Relaxed structures from a DFT study of Si on Ge's site in free-standing monolayer GeSe (puckered)

They can include metastable forms and reference structures, such as a clean host or a free molecule. Learned potentials proposed many of the starting structures, and made any amorphous part.

A slab (Ge49Se50Si, charge +2), relaxed in r2SCAN+rVV10:
100
Lattice="18.8253 0 0 0 23.1651 0 0 0 19" pbc="T T F"
Se 1.869 2.942 7.893
Ge 3.918 4.739 8.111
Ge 18.773 22.993 8.083
Ge 7.653 4.635 8.172
Ge 11.313 4.597 8.188
Ge 15.001 4.707 8.188
Se 16.975 7.548 8.235
Ge 15.02 23.037 8.239
Ge 3.7 0.014 8.301
Se 5.701 2.937 8.259
Se 16.875 2.943 8.306
Se 5.697 7.529 8.334
Se 13.165 7.59 8.315
Ge 0.102 9.227 8.264
Ge 3.732 9.161 8.336
Ge 7.566 9.312 8.291
Ge 11.276 9.331 8.315
Ge 15.056 9.298 8.318
Ge 11.276 23.085 8.303
Ge 7.495 0.009 8.356
Se 9.452 2.845 8.356
Se 13.209 2.911 8.394
Se 9.433 7.568 8.385
Ge 0.011 13.837 8.444
Ge 15.092 13.807 8.424
Ge 3.79 13.866 8.431
Ge 0.012 18.417 8.397
Ge 3.768 18.419 8.424
Ge 15.055 18.454 8.439
Ge 18.775 4.613 8.476
Se 1.862 7.359 8.462
Se 1.916 12.138 8.528
Se 9.432 12.133 8.526
Ge 7.506 13.842 8.455
Ge 11.345 13.815 8.48
Ge 7.528 18.436 8.457
Ge 11.264 18.456 8.45
Se 13.146 21.324 8.482
Se 16.937 21.32 8.455
Se 1.89 21.411 8.478
Se 13.237 12.024 8.566
Se 5.634 12.086 8.555
Se 16.963 12.074 8.567
Se 1.891 16.694 8.593
Se 5.657 16.715 8.626
Se 16.944 16.724 8.594
Se 13.162 16.751 8.633
Se 9.35 21.422 8.552
Se 5.549 21.517 8.646
Se 9.401 16.698 8.652
Si 1.642 2.327 10.079
Se 0 0.755 10.524
Se 3.934 5.167 10.601
Se 11.314 5.208 10.646
Se 15.049 0.536 10.678
Se 11.303 0.597 10.746
Ge 5.705 2.592 10.749
Se 7.593 5.179 10.651
Se 15.093 5.393 10.651
Ge 16.777 7.255 10.68
Se 0.074 9.748 10.742
Se 7.464 0.717 10.775
Se 3.477 1.1 10.76
Ge 9.445 2.363 10.846
Ge 16.806 2.373 10.76
Ge 5.767 6.947 10.788
Ge 9.453 6.928 10.833
Ge 13.099 7.01 10.774
Se 3.757 9.679 10.806
Se 7.545 9.764 10.78
Se 11.304 9.783 10.826
Se 0.013 19.077 10.848
Ge 13.189 2.295 10.861
Ge 1.931 6.634 10.871
Se 15.187 9.548 10.869
Se 11.327 14.348 10.95
Se 0.003 14.378 10.911
Se 3.774 14.391 10.909
Se 7.524 14.359 10.932
Se 15.071 14.395 10.882
Se 3.732 19.079 10.878
Se 7.491 19.126 10.903
Se 11.26 19.12 10.89
Se 15.073 19.112 10.887
Se 0.639 4.235 10.978
Ge 5.629 11.443 10.995
Ge 13.223 11.409 10.986
Ge 17.013 11.419 11.004
Ge 1.937 11.481 10.963
Ge 9.397 11.525 10.977
Ge 1.866 20.805 10.976
Ge 13.161 20.838 10.972
Ge 16.961 20.811 10.952
Ge 9.383 20.859 11.025
Ge 1.886 16.111 11.064
Ge 5.652 16.112 11.091
Ge 9.418 16.075 11.107
Ge 13.193 16.117 11.085
Ge 16.953 16.121 11.055
Ge 5.595 20.811 11.096

A slab (Ge49Se50Si, charge +2), relaxed in r2SCAN+rVV10:
100
Lattice="18.8253 0 0 0 23.1651 0 0 0 19" pbc="T T F"
Se 1.883 2.905 7.877
Ge 3.831 4.681 8.037
Ge 18.76 4.682 8.037
Se 5.696 2.931 8.109
Se 16.896 2.932 8.108
Ge 7.607 4.66 8.14
Ge 14.985 4.661 8.141
Ge 0.013 23.09 8.12
Ge 3.753 23.091 8.123
Ge 11.296 4.623 8.179
Ge 7.515 23.112 8.221
Ge 11.296 23.099 8.248
Ge 15.076 23.111 8.221
Se 9.43 2.882 8.297
Se 13.162 2.882 8.297
Ge 0.008 9.248 8.349
Ge 3.758 9.248 8.349
Se 1.883 7.506 8.391
Se 5.619 7.478 8.373
Se 16.973 7.478 8.373
Se 9.408 7.558 8.38
Se 13.184 7.558 8.38
Ge 7.501 9.255 8.401
Ge 11.296 9.303 8.422
Ge 15.09 9.255 8.401
Ge -0.001 18.429 8.416
Ge 3.768 18.429 8.416
Se 1.884 21.4 8.435
Se 9.392 21.385 8.448
Se 13.2 21.384 8.448
Ge 7.545 13.839 8.512
Ge 11.296 13.798 8.523
Ge 15.047 13.839 8.512
Ge 3.774 13.864 8.503
Ge 18.818 13.864 8.503
Ge 7.528 18.479 8.464
Ge 11.296 18.511 8.48
Ge 15.064 18.478 8.463
Se 5.609 21.41 8.479
Se 16.983 21.409 8.477
Se 1.883 12.136 8.583
Se 5.658 12.123 8.605
Se 9.408 12.064 8.627
Se 13.184 12.064 8.627
Se 16.933 12.123 8.605
Se 1.883 16.705 8.588
Se 5.661 16.727 8.615
Se 16.931 16.726 8.615
Se 9.42 16.777 8.66
Se 13.171 16.777 8.659
Si 1.882 2.428 10.143
Se 0.132 0.888 10.545
Se 3.633 0.89 10.549
Ge 5.675 2.493 10.581
Ge 16.918 2.493 10.581
Se 0.083 4.944 10.56
Se 3.684 4.945 10.56
Se 7.518 5.148 10.643
Se 15.074 5.148 10.644
Se 11.296 0.588 10.694
Se 7.465 0.662 10.652
Se 15.128 0.662 10.651
Se 11.296 5.2 10.657
Ge 9.416 2.338 10.771
Ge 13.177 2.338 10.771
Ge 1.883 6.747 10.799
Ge 5.587 6.776 10.788
Ge 17.005 6.776 10.788
Ge 9.409 6.914 10.82
Ge 13.183 6.914 10.82
Se 0.008 9.732 10.831
Se 3.758 9.732 10.831
Se 7.495 9.689 10.893
Se 11.296 9.699 10.923
Se 15.097 9.689 10.893
Se 0.02 19.107 10.857
Se 3.746 19.107 10.858
Se 7.501 19.167 10.902
Se 11.296 19.204 10.916
Se 15.09 19.167 10.902
Ge 1.883 20.839 10.939
Ge 9.39 20.92 10.941
Ge 13.202 20.92 10.941
Ge 1.883 11.469 11.026
Se 3.768 14.418 10.968
Se 7.539 14.419 10.973
Se 11.296 14.403 10.977
Se 15.052 14.419 10.973
Se 18.823 14.418 10.968
Ge 5.603 20.865 10.97
Ge 16.988 20.865 10.968
Ge 9.389 11.423 11.082
Ge 13.202 11.423 11.082
Ge 5.631 11.457 11.052
Ge 16.961 11.457 11.052
Ge 9.421 16.149 11.123
Ge 13.17 16.149 11.123
Ge 1.883 16.151 11.075
Ge 5.653 16.151 11.092
Ge 16.939 16.151 11.092

A slab (Ge49Se50Si, charge +2), relaxed in r2SCAN+rVV10:
100
Lattice="18.8253 0 0 0 23.1651 0 0 0 19" pbc="T T F"
Se 1.883 2.909 7.881
Ge 3.832 4.685 8.048
Ge 18.76 4.685 8.045
Se 5.696 2.936 8.117
Se 16.896 2.935 8.115
Ge 0.014 23.095 8.115
Ge 3.754 23.092 8.114
Ge 11.295 4.629 8.193
Ge 7.606 4.666 8.155
Ge 14.985 4.666 8.152
Ge 7.517 23.115 8.218
Ge 11.296 23.103 8.244
Ge 15.076 23.116 8.217
Se 9.429 2.888 8.306
Se 13.161 2.887 8.304
Se 1.883 7.509 8.403
Se 5.617 7.477 8.391
Se 16.973 7.48 8.391
Se 9.407 7.558 8.396
Se 13.183 7.559 8.396
Ge 0.007 9.252 8.364
Ge 3.759 9.25 8.364
Ge 7.5 9.254 8.416
Ge 11.295 9.303 8.437
Ge 15.09 9.256 8.415
Ge -0.001 18.425 8.404
Ge 3.768 18.425 8.405
Se 1.883 21.402 8.421
Se 9.393 21.387 8.441
Se 13.2 21.388 8.44
Ge 7.544 13.837 8.517
Ge 11.295 13.796 8.526
Ge 15.047 13.836 8.515
Ge 3.774 13.861 8.508
Ge 18.819 13.861 8.507
Ge 7.527 18.475 8.453
Ge 11.296 18.509 8.469
Ge 15.065 18.476 8.451
Se 5.611 21.411 8.467
Se 16.983 21.413 8.466
Se 1.884 12.134 8.595
Se 5.658 12.121 8.616
Se 9.407 12.062 8.637
Se 13.183 12.062 8.636
Se 16.933 12.121 8.614
Se 1.883 16.702 8.583
Se 5.661 16.724 8.61
Se 16.931 16.724 8.609
Se 9.42 16.775 8.653
Se 13.172 16.775 8.652
Si 1.886 2.421 10.145
Se 0.133 0.883 10.545
Se 3.636 0.881 10.542
Se 15.128 0.66 10.65
Ge 5.674 2.489 10.588
Ge 16.919 2.49 10.586
Se 0.081 4.947 10.568
Se 3.679 4.943 10.571
Se 11.296 0.587 10.692
Se 7.464 0.659 10.651
Se 7.517 5.148 10.659
Se 15.073 5.147 10.655
Se 11.295 5.2 10.672
Ge 9.416 2.336 10.778
Ge 13.177 2.336 10.777
Ge 1.882 6.748 10.81
Ge 5.584 6.773 10.805
Ge 17.004 6.775 10.805
Ge 9.408 6.914 10.835
Ge 13.183 6.913 10.835
Se 0.008 9.735 10.846
Se 3.758 9.734 10.846
Se 0.02 19.11 10.844
Se 3.746 19.11 10.845
Se 7.495 9.691 10.907
Se 11.295 9.702 10.937
Se 15.096 9.693 10.906
Se 7.501 19.168 10.89
Se 11.296 19.204 10.904
Se 15.091 19.169 10.889
Ge 1.883 20.841 10.926
Ge 9.391 20.92 10.932
Ge 13.202 20.921 10.931
Ge 1.883 11.472 11.04
Se 3.768 14.423 10.971
Se 7.54 14.425 10.976
Se 11.296 14.409 10.978
Se 15.052 14.424 10.974
Se 18.823 14.423 10.97
Ge 5.604 20.866 10.958
Ge 16.988 20.867 10.957
Ge 9.389 11.426 11.093
Ge 13.202 11.427 11.092
Ge 5.631 11.46 11.065
Ge 16.961 11.461 11.063
Ge 1.883 16.156 11.072
Ge 5.653 16.157 11.089
Ge 9.422 16.155 11.119
Ge 13.17 16.154 11.118
Ge 16.938 16.156 11.088

A slab (Ge49Se50Si), relaxed in r2SCAN+rVV10:
100
Lattice="18.8253 0 0 0 23.1651 0 0 0 19" pbc="T T F"
Ge 0.009 4.601 8.241
Ge 3.759 4.601 8.242
Ge 7.533 4.598 8.225
Ge 11.296 4.587 8.229
Ge 15.058 4.598 8.222
Ge 0.003 9.223 8.239
Ge 3.764 9.224 8.241
Ge 7.532 9.223 8.238
Ge 11.295 9.22 8.241
Ge 15.059 9.223 8.236
Ge -0.001 13.855 8.237
Ge 3.768 13.854 8.239
Ge 7.534 13.856 8.243
Ge 11.296 13.858 8.244
Ge 15.057 13.855 8.24
Ge -0.001 18.476 8.217
Ge 3.769 18.476 8.219
Ge 7.531 18.493 8.235
Ge 11.295 18.501 8.241
Ge 15.06 18.493 8.233
Ge 0.008 23.1 8.163
Ge 3.759 23.101 8.165
Ge 7.523 23.132 8.224
Ge 11.295 23.134 8.229
Ge 15.069 23.13 8.22
Se 5.645 2.876 8.347
Se 16.947 2.875 8.343
Se 1.884 21.369 8.327
Se 16.946 21.392 8.348
Se 1.884 2.857 8.379
Se 9.41 2.861 8.359
Se 13.181 2.861 8.357
Se 1.883 7.496 8.38
Se 5.648 7.498 8.369
Se 9.413 7.492 8.374
Se 13.178 7.493 8.372
Se 16.944 7.497 8.366
Se 1.883 12.129 8.376
Se 5.652 12.128 8.38
Se 9.416 12.129 8.383
Se 13.175 12.129 8.381
Se 16.94 12.129 8.376
Se 1.884 16.751 8.362
Se 5.655 16.756 8.372
Se 9.415 16.771 8.383
Se 13.175 16.772 8.381
Se 16.937 16.757 8.368
Se 5.647 21.393 8.354
Se 9.409 21.408 8.366
Se 13.182 21.407 8.363
Se 0.059 0.585 10.609
Se 3.706 0.585 10.612
Se 7.505 0.558 10.677
Se 11.296 0.554 10.683
Se 15.087 0.556 10.673
Si 1.882 2.232 10.734
Se -0.001 5.17 10.696
Se 3.766 5.171 10.697
Se 7.526 5.17 10.683
Se 11.296 5.168 10.685
Se 15.066 5.171 10.68
Se -0.001 9.812 10.694
Se 3.766 9.812 10.696
Se 7.532 9.808 10.694
Se 11.296 9.805 10.697
Se 15.06 9.808 10.691
Se -0.001 14.447 10.691
Se 3.767 14.447 10.692
Se 7.534 14.448 10.698
Se 15.058 14.449 10.694
Se 11.297 14.451 10.698
Se 0.002 19.075 10.669
Se 3.764 19.075 10.671
Se 7.525 19.095 10.688
Se 11.296 19.101 10.692
Se 15.067 19.096 10.685
Ge 5.619 2.293 10.797
Ge 9.403 2.278 10.814
Ge 13.19 2.277 10.812
Ge 16.972 2.293 10.794
Ge 1.882 6.895 10.835
Ge 5.642 6.901 10.823
Ge 9.412 6.895 10.827
Ge 13.181 6.896 10.825
Ge 16.949 6.901 10.82
Ge 1.882 11.539 10.831
Ge 5.65 11.537 10.834
Ge 9.414 11.534 10.836
Ge 13.178 11.534 10.835
Ge 16.941 11.538 10.831
Ge 1.883 16.174 10.82
Ge 5.649 16.174 10.828
Ge 9.414 16.178 10.837
Ge 13.179 16.179 10.835
Ge 16.942 16.175 10.825
Ge 1.883 20.802 10.79
Ge 5.636 20.814 10.81
Ge 9.409 20.826 10.822
Ge 13.184 20.826 10.819
Ge 16.956 20.814 10.806

A slab (Ge49Se50Si), relaxed in r2SCAN+rVV10:
100
Lattice="18.8253 0 0 0 23.1651 0 0 0 19" pbc="T T F"
Ge 18.761 22.881 7.639
Ge 3.521 23.018 7.56
Se 1.814 21.129 7.683
Ge 3.804 18.407 7.929
Ge 18.795 18.413 7.934
Se 17.01 2.904 8.044
Ge 3.778 13.836 8.049
Ge 18.812 13.838 8.025
Ge 15.016 18.462 8.008
Se 16.851 21.285 7.994
Ge 15.036 23.119 7.954
Ge 11.234 -0.001 8.094
Se 1.966 2.956 8.096
Ge 3.862 4.64 8.131
Ge 11.266 4.561 8.126
Ge 15.064 4.595 8.053
Ge 0.049 4.66 8.083
Ge 0.001 9.222 8.073
Ge 7.566 9.244 8.116
Ge 11.332 9.186 8.104
Ge 15.069 9.175 8.084
Ge 3.789 9.256 8.097
Ge 7.56 13.835 8.089
Ge 11.286 13.856 8.092
Ge 15.036 13.864 8.069
Se 1.88 16.713 8.086
Se 16.896 16.716 8.138
Ge 7.48 18.53 8.072
Ge 11.255 18.546 8.085
Ge 7.406 0.092 8.227
Se 13.183 2.851 8.181
Ge 7.497 4.528 8.166
Se 13.202 7.434 8.249
Se 1.903 7.524 8.223
Se 5.675 7.536 8.247
Se 9.435 7.485 8.234
Se 16.967 7.461 8.232
Se 1.882 12.117 8.186
Se 5.67 12.114 8.22
Se 9.438 12.099 8.247
Se 13.165 12.132 8.229
Se 16.915 12.129 8.19
Se 5.69 16.693 8.165
Se 9.372 16.831 8.246
Se 13.114 16.775 8.202
Se 13.137 21.43 8.162
Se 9.308 21.482 8.237
Se 9.389 2.825 8.323
Se 5.467 21.591 8.365
Se 5.591 2.813 8.456
Si 2.458 1.089 9.495
Se 0.249 0.392 10.086
Ge 1.906 20.808 10.206
Se 15.202 0.556 10.401
Ge 17.173 2.231 10.436
Se 3.716 19.012 10.364
Se 0.017 19.096 10.37
Se 0.047 5.146 10.538
Se 15.124 5.079 10.526
Se 15.072 9.804 10.527
Se 18.818 9.831 10.521
Se 3.754 14.447 10.494
Se 7.537 14.442 10.541
Se 11.276 14.48 10.542
Se 15.039 14.473 10.521
Se 18.813 14.451 10.468
Se 15.061 19.095 10.453
Se 7.437 19.17 10.524
Se 11.268 19.155 10.528
Ge 16.953 20.808 10.478
Se 11.336 0.527 10.558
Ge 13.258 2.248 10.625
Se 11.322 5.144 10.578
Se 3.775 5.245 10.575
Se 7.553 5.23 10.588
Se 3.766 9.837 10.552
Se 7.551 9.818 10.573
Se 11.325 9.78 10.558
Ge 1.873 11.564 10.649
Ge 16.934 11.553 10.647
Ge 1.871 16.183 10.565
Ge 5.644 16.17 10.627
Ge 16.935 16.187 10.602
Ge 13.181 20.846 10.619
Se 7.481 0.551 10.695
Ge 13.236 6.828 10.699
Ge 16.976 6.848 10.687
Ge 1.886 6.942 10.679
Ge 9.457 6.919 10.69
Ge 5.662 6.966 10.71
Ge 9.451 11.525 10.701
Ge 13.19 11.525 10.68
Ge 5.663 11.554 10.681
Ge 9.391 16.199 10.694
Ge 13.157 16.209 10.658
Ge 9.346 20.884 10.675
Ge 9.417 2.225 10.785
Ge 5.489 20.821 10.759
Ge 5.706 2.497 10.959
Se 3.514 1.398 11.44

A slab (Ge49Se50Si, charge +1, net moment 1 μB), relaxed in r2SCAN+rVV10:
100
Lattice="18.8253 0 0 0 23.1651 0 0 0 19" pbc="T T F"
Se 1.883 2.896 8.042
Ge 3.826 4.668 8.101
Ge 18.766 4.667 8.098
Ge 0.004 23.094 8.113
Ge 3.762 23.096 8.113
Se 5.68 2.915 8.2
Se 16.912 2.914 8.199
Ge 7.59 4.641 8.16
Ge 11.296 4.612 8.184
Ge 15.002 4.64 8.156
Ge 7.525 23.131 8.202
Ge 11.296 23.118 8.217
Ge 15.067 23.128 8.2
Se 9.426 2.874 8.308
Se 13.165 2.873 8.306
Ge 3.768 9.236 8.271
Ge 7.52 9.233 8.294
Ge 15.07 9.235 8.293
Ge 18.823 9.237 8.27
Ge 11.295 9.259 8.302
Ge 3.771 13.848 8.333
Ge 7.539 13.844 8.346
Ge 15.051 13.844 8.345
Ge 18.821 13.848 8.333
Ge 0.001 18.444 8.282
Ge 3.767 18.444 8.282
Ge 7.525 18.484 8.32
Ge 11.296 18.507 8.331
Ge 15.067 18.484 8.32
Se 1.883 7.504 8.362
Se 5.635 7.48 8.374
Se 9.413 7.518 8.372
Se 13.178 7.52 8.371
Se 16.956 7.483 8.371
Ge 11.295 13.833 8.356
Se 1.884 21.398 8.353
Se 5.624 21.412 8.401
Se 9.397 21.401 8.395
Se 13.196 21.4 8.395
Se 16.968 21.41 8.4
Se 1.883 12.122 8.458
Se 5.657 12.121 8.472
Se 9.414 12.103 8.488
Se 13.177 12.102 8.488
Se 16.935 12.121 8.471
Se 1.884 16.724 8.455
Se 5.656 16.741 8.473
Se 16.936 16.74 8.472
Se 9.415 16.779 8.501
Se 13.176 16.779 8.501
Si 1.883 2.252 10.274
Se 7.485 0.629 10.639
Se 15.109 0.63 10.636
Se 0.089 0.765 10.567
Se 3.675 0.763 10.567
Se 0.039 5.053 10.582
Se 3.723 5.052 10.586
Se 7.528 5.147 10.642
Se 15.063 5.149 10.637
Se 11.297 0.576 10.663
Ge 5.682 2.441 10.666
Ge 16.911 2.444 10.666
Se 11.296 5.177 10.654
Se 0.004 9.769 10.737
Se 3.762 9.768 10.738
Se 0.016 19.092 10.731
Se 3.751 19.092 10.731
Ge 9.42 2.317 10.775
Ge 13.173 2.318 10.773
Ge 1.881 6.823 10.786
Ge 5.613 6.823 10.809
Ge 16.976 6.827 10.806
Ge 9.413 6.898 10.817
Ge 13.18 6.899 10.815
Se 7.516 9.75 10.764
Se 11.295 9.756 10.78
Se 15.076 9.75 10.763
Se -0.001 14.425 10.793
Se 3.767 14.425 10.793
Se 7.535 14.435 10.804
Se 11.296 14.435 10.811
Se 15.056 14.435 10.803
Se 7.507 19.135 10.768
Se 15.086 19.136 10.768
Se 11.296 19.157 10.776
Ge 1.883 20.815 10.84
Ge 1.883 11.501 10.906
Ge 5.642 11.494 10.921
Ge 9.403 11.481 10.939
Ge 13.188 11.481 10.939
Ge 16.95 11.496 10.92
Ge 1.883 16.151 10.924
Ge 5.647 16.156 10.936
Ge 16.944 16.156 10.936
Ge 5.616 20.833 10.873
Ge 16.977 20.834 10.873
Ge 9.399 20.875 10.869
Ge 13.194 20.875 10.869
Ge 9.414 16.166 10.958
Ge 13.177 16.166 10.957

A slab (Ge49Se50Si, charge +1, net moment 1 μB), relaxed in r2SCAN+rVV10:
100
Lattice="18.8253 0 0 0 23.1651 0 0 0 19" pbc="T T F"
Ge 3.499 23.011 7.553
Se 1.803 21.123 7.744
Ge 18.752 22.884 7.683
Ge 3.798 18.418 7.986
Ge 15.006 18.446 8.029
Ge 18.784 18.396 7.967
Se 16.845 21.286 8.03
Ge 15.04 23.134 8.011
Ge 3.778 13.814 8.135
Ge 18.816 13.828 8.119
Se 1.883 16.709 8.126
Ge 7.483 18.521 8.093
Ge 11.246 18.532 8.099
Ge 11.241 0.03 8.151
Se 17.012 2.943 8.152
Se 1.974 3.003 8.191
Ge 15.066 4.633 8.225
Ge 0.004 9.213 8.24
Ge 15.076 9.172 8.248
Ge 7.552 13.81 8.176
Ge 11.284 13.825 8.172
Ge 15.032 13.845 8.155
Se 5.681 16.697 8.206
Se 16.886 16.693 8.161
Se 13.104 16.758 8.223
Se 13.136 21.446 8.178
Se 9.307 21.509 8.231
Ge 7.404 0.123 8.278
Se 13.19 2.878 8.283
Ge 7.516 4.571 8.309
Ge 11.276 4.594 8.285
Ge 0.048 4.699 8.259
Ge 3.867 4.69 8.296
Ge 7.566 9.246 8.302
Ge 11.332 9.194 8.287
Ge 3.788 9.252 8.278
Se 1.882 12.098 8.292
Se 5.666 12.084 8.323
Se 13.165 12.103 8.335
Se 16.92 12.119 8.294
Se 9.368 16.814 8.279
Se 9.4 2.85 8.42
Se 13.204 7.437 8.418
Se 16.971 7.447 8.4
Se 1.905 7.509 8.389
Se 5.675 7.532 8.415
Se 9.438 7.488 8.408
Se 9.429 12.073 8.351
Se 5.459 21.614 8.377
Se 5.607 2.85 8.521
Si 2.454 1.088 9.518
Se 0.253 0.391 10.137
Ge 1.868 20.789 10.262
Se 3.711 19.034 10.438
Se 18.821 19.071 10.418
Se 15.205 0.543 10.474
Ge 17.168 2.224 10.534
Se 15.045 19.082 10.485
Se 7.441 19.186 10.55
Se 11.255 19.167 10.549
Ge 16.935 20.793 10.514
Se 11.341 0.508 10.635
Se 3.755 14.46 10.577
Se 7.529 14.454 10.623
Se 11.272 14.481 10.618
Se 15.032 14.486 10.604
Se 18.814 14.469 10.561
Ge 1.874 16.201 10.612
Ge 16.927 16.206 10.637
Ge 13.174 20.85 10.633
Ge 13.261 2.236 10.723
Se 0.048 5.13 10.719
Se 11.328 5.134 10.75
Se 15.125 5.067 10.708
Se 3.764 9.846 10.728
Se 11.325 9.8 10.737
Se 15.078 9.819 10.688
Se 18.819 9.844 10.685
Ge 5.641 16.19 10.675
Ge 9.389 16.209 10.739
Ge 13.146 16.222 10.69
Ge 9.342 20.906 10.667
Se 7.492 0.54 10.766
Se 3.779 5.221 10.754
Se 7.559 5.212 10.753
Se 7.547 9.829 10.756
Ge 9.446 11.547 10.827
Ge 13.196 11.546 10.804
Ge 1.872 11.582 10.771
Ge 5.659 11.571 10.804
Ge 16.937 11.574 10.766
Ge 5.5 20.849 10.772
Ge 9.43 2.216 10.879
Ge 13.24 6.824 10.877
Ge 16.978 6.84 10.867
Ge 1.891 6.929 10.855
Ge 9.461 6.91 10.869
Ge 5.668 6.95 10.887
Ge 5.711 2.467 11.017
Se 3.574 1.24 11.447

A slab (Ge49Se50Si, charge +2), relaxed in HSE06:
100
Lattice="18.9911 0 0 0 23.0254 0 0 0 19" pbc="T T F"
Se 1.882 2.934 7.907
Ge 3.961 4.761 8.14
Ge 18.944 22.882 8.095
Ge 11.42 4.612 8.231
Ge 7.727 4.651 8.207
Ge 15.138 4.731 8.249
Ge 3.73 0.053 8.32
Se 5.755 2.957 8.271
Se 17.025 2.958 8.344
Se 5.739 7.493 8.322
Se 17.108 7.528 8.285
Se 13.274 7.566 8.331
Ge 3.763 9.135 8.337
Ge 0.083 9.199 8.293
Ge 7.631 9.279 8.287
Ge 11.369 9.304 8.318
Ge 15.175 9.281 8.333
Ge 15.158 22.946 8.27
Ge 11.374 22.994 8.327
Ge 7.56 0.059 8.38
Se 9.542 2.858 8.375
Se 13.331 2.927 8.428
Se 9.511 7.534 8.386
Ge 15.221 13.746 8.389
Ge 0.009 13.777 8.411
Ge 3.813 13.802 8.4
Ge 7.562 13.783 8.419
Ge 11.428 13.758 8.437
Ge 0.007 18.329 8.369
Ge 3.8 18.329 8.395
Ge 7.595 18.344 8.428
Ge 11.363 18.375 8.43
Ge 15.183 18.372 8.412
Ge 18.96 4.605 8.494
Se 1.875 7.334 8.471
Se 5.675 12.022 8.511
Se 13.34 11.965 8.51
Se 17.108 12.012 8.524
Se 1.924 12.07 8.488
Se 9.504 12.069 8.47
Se 1.906 16.602 8.543
Se 17.087 16.634 8.542
Se 13.266 21.231 8.479
Se 17.086 21.214 8.452
Se 1.909 21.299 8.473
Se 9.431 21.327 8.547
Se 5.707 16.619 8.576
Se 9.485 16.608 8.609
Se 13.273 16.664 8.585
Se 5.599 21.42 8.656
Si 1.658 2.32 10.087
Se 0.011 0.76 10.54
Se 3.975 5.168 10.628
Se 15.192 0.556 10.713
Se 7.651 5.171 10.686
Se 11.404 5.207 10.689
Se 15.2 5.4 10.713
Ge 16.863 7.304 10.737
Se 11.406 0.612 10.774
Se 7.537 0.749 10.801
Se 3.498 1.116 10.772
Ge 16.98 2.391 10.794
Ge 5.76 2.62 10.76
Ge 9.53 6.93 10.841
Ge 5.819 6.957 10.784
Ge 13.2 7.021 10.797
Se 3.784 9.648 10.805
Se 0.063 9.725 10.763
Se 7.601 9.732 10.772
Se 11.385 9.763 10.822
Se 15.199 14.32 10.848
Se 0.011 18.953 10.826
Ge 13.307 2.31 10.891
Ge 9.535 2.391 10.863
Ge 1.971 6.641 10.881
Se 15.293 9.559 10.881
Ge 13.292 11.419 10.944
Ge 1.949 11.458 10.933
Ge 9.462 11.507 10.929
Se -0.001 14.305 10.878
Se 3.802 14.315 10.878
Se 7.586 14.279 10.898
Se 11.422 14.264 10.911
Se 3.766 18.956 10.856
Se 7.559 19.007 10.879
Se 11.36 19.015 10.873
Se 15.203 18.997 10.867
Ge 17.107 20.688 10.941
Se 0.675 4.213 10.996
Ge 5.674 11.418 10.959
Ge 17.159 11.414 10.973
Ge 1.899 16.039 11.014
Ge 5.697 16.035 11.041
Ge 13.304 16.04 11.035
Ge 17.097 16.049 11.004
Ge 1.881 20.679 10.964
Ge 9.464 20.748 11.011
Ge 13.279 20.733 10.96
Ge 9.496 15.994 11.063
Ge 5.648 20.683 11.093

A slab (Ge49Se50Si, charge +2), relaxed in HSE06:
100
Lattice="18.9911 0 0 0 23.0254 0 0 0 19" pbc="T T F"
Se 1.88 2.925 7.91
Ge 3.958 4.751 8.14
Ge 18.94 22.885 8.102
Ge 7.725 4.644 8.206
Ge 11.419 4.608 8.233
Ge 3.729 0.053 8.322
Se 5.753 2.95 8.274
Ge 15.133 4.735 8.257
Se 5.737 7.485 8.315
Se 17.105 7.519 8.295
Se 13.269 7.563 8.329
Ge 3.76 9.127 8.329
Ge 0.079 9.192 8.292
Ge 7.626 9.272 8.277
Ge 11.364 9.302 8.309
Ge 15.173 9.275 8.33
Ge 15.157 22.948 8.273
Ge 11.373 22.994 8.33
Ge 7.559 0.058 8.381
Se 9.541 2.853 8.379
Se 13.331 2.925 8.436
Se 17.02 2.963 8.353
Se 9.509 7.53 8.378
Ge 15.22 13.741 8.378
Ge 0.005 13.771 8.4
Ge 3.809 13.798 8.386
Ge 7.557 13.783 8.402
Ge 11.424 13.756 8.421
Ge 0.002 18.328 8.363
Ge 3.793 18.331 8.385
Ge 7.592 18.346 8.416
Ge 11.363 18.375 8.42
Ge 15.181 18.37 8.405
Ge 18.958 4.604 8.495
Se 1.873 7.328 8.469
Se 5.672 12.021 8.498
Se 13.337 11.963 8.496
Se 17.105 12.005 8.515
Se 1.921 12.064 8.477
Se 9.498 12.068 8.455
Se 1.901 16.602 8.533
Se 17.084 16.631 8.534
Se 13.265 21.233 8.48
Se 17.083 21.216 8.454
Se 1.905 21.301 8.472
Se 9.431 21.327 8.545
Se 5.701 16.622 8.559
Se 9.483 16.609 8.594
Se 13.271 16.661 8.575
Se 5.597 21.419 8.655
Si 1.655 2.317 10.09
Se 0.008 0.759 10.549
Se 3.977 5.165 10.627
Se 15.19 0.555 10.718
Se 7.651 5.171 10.684
Se 11.399 5.208 10.689
Se 15.192 5.405 10.72
Ge 16.854 7.309 10.748
Se 11.403 0.607 10.779
Se 7.533 0.744 10.803
Se 3.496 1.115 10.776
Ge 16.976 2.389 10.802
Ge 5.758 2.617 10.763
Ge 9.526 6.931 10.834
Ge 5.819 6.955 10.778
Ge 13.192 7.025 10.796
Se 3.783 9.647 10.795
Se 0.061 9.725 10.759
Se 7.596 9.732 10.761
Se 11.377 9.768 10.812
Se 15.195 14.314 10.837
Se 0.007 18.948 10.821
Se 3.762 18.951 10.848
Ge 13.304 2.305 10.898
Ge 9.532 2.384 10.867
Ge 1.973 6.635 10.881
Se 15.282 9.563 10.877
Ge 5.671 11.418 10.947
Ge 13.283 11.427 10.932
Ge 1.948 11.458 10.923
Ge 9.454 11.51 10.915
Se 3.799 14.314 10.862
Se 7.582 14.283 10.88
Se 11.417 14.261 10.896
Se 18.987 14.3 10.867
Se 7.556 19 10.869
Se 11.357 19.009 10.865
Se 15.199 18.99 10.861
Ge 17.103 20.681 10.942
Se 0.675 4.213 10.998
Ge 17.156 11.413 10.966
Ge 1.896 16.035 11.003
Ge 5.692 16.038 11.023
Ge 9.493 15.994 11.047
Ge 13.3 16.034 11.024
Ge 17.094 16.043 10.995
Ge 1.877 20.674 10.961
Ge 9.461 20.742 11.007
Ge 13.276 20.726 10.959
Ge 5.646 20.676 11.09
